Simulation summary

According to r²SCAN+U, CsK₂UF₆ [R3, rhombohedral] has an electron mass (in the ab plane) of 0.63 m_e and an electron mass (along c) of 0.57 m_e.